Simulation summary

crystal	symmetry	case	functional	computed widest gap near the Fermi level [eV]	computed gap between filled and empty levels [eV]
CdPbSSe	R3m	point defect In_{Cd}, site fraction 1/7	mBJ	0.914	0.000